First-principles data

Within PBE, Ir2Co3 in Immm is found to have a longest center-to-vertex distance in the Co coordination polyhedron of 2.747 Å.
CsAgO in I4/mmm (at 4 GPa) was studied in HSE06@PBE, where its computed E_g^dir equals 2.700 eV.
Within r2SCAN, Ta3VO8 in P2/m (-2% biaxial strain in the (001) plane) is found to have an atomic volume of 11.4 Å³ per atom.
YTe in P-6m2, hexagonal was studied in r2SCAN, where its heat of formation equals -1.51 eV atom⁻¹.
Ru in Fm-3m, cubic was studied in EAM (force field), where its shear modulus (VRH average) equals 208.8 GPa, its Young's modulus (Voigt–Reuss–Hill average) equals 516.2 GPa, its E − E_hcp equals 152.2 meV atom⁻¹, its Poisson's ratio (Hill) equals 0.236, its isotropic aggregate V_P equals 7.178 km s⁻¹ and its S-wave velocity of the polycrystalline material equals 4.220 km s⁻¹. As measured, Ru (P63/mmc) has a shear modulus of 172.6 GPa and a longitudinal speed of sound of 6530 m/s. As measured, Ru (hcp, P63/mmc) has a Young's modulus of 432 GPa, a Poisson's ratio of 0.25 (298 K, annealed) and a transverse speed of sound of 3740 m/s.
Within PET-OMAD-S+D3(BJ) (machine-learned potential), Al3PAsSb in P3m1, trigonal (+2% strain applied along the [11-20] axis) (remark: without LO-TO splitting) is found to have a highest phonon wavenumber at q = 0 (without LO–TO splitting) of 429 cm-1.
Within r2SCAN, In2PBr in P-6m2 (on the lattice of In2PCl) is found to have a computed band gap E_g of 0.74 eV.
Within PBE+D3(BJ), 6H-CdI2 in P3m1, trigonal is found to have a heat of formation of -0.86 eV atom⁻¹. Experimentally, CdI2 (phase not stated) has a formation enthalpy of -48.83 kcal/mol, or -0.7058 eV/atom (from solid iodine).
ZnCa2N2 in I4/mmm, tetragonal was studied in PET-OMAD-S (machine-learned potential), where its elastic stiffness coefficient c44 equals 25.33 GPa, its Poisson's ratio (Hill) equals 0.280, its isotropic aggregate V_P equals 6.161 km s⁻¹, its S-wave velocity of the polycrystalline material equals 3.404 km s⁻¹ and its elastic Debye temperature θ_D equals 451.7 K.
GeSiO4 in Cmmm, orthorhombic (uniaxially strained by +2.4% along [100], zero transverse strain) was studied in GW (G0W0@PBE), where its computed E_g^dir equals 4.754 eV.
Within PBE, ZnCuCe in Imm2, orthorhombic (remark: doubtful) is found to have a total magnetic moment per atom of 0.23 Bohr magnetons per atom.
Within PET-OMat-S (machine-learned potential), Hg4Ni in Im-3m, cubic (4.5 GPa) is found to have a frequency of the lowest Γ-point optical mode (negative values denote imaginary frequencies) of 11.81 cm-1.